Computed values

Crystal; Case; Theory; Remark; Length of the shortest adsorbate-to-surface Cl-Zn bond [Å]; Length of the shortest adsorbate-to-surface H-O bond [Å]
HCl adsorbed on fluorinated wurtzite ZnO(0001), with 5.6 bridging F per nm²; coverage 0.92 per nm², reacted: split into Cl (on Zn) and H (on O), 1 Cl-H bond opened; r2SCAN+rVV10; the slab has an unscreened polarization field; 2.33; 0.97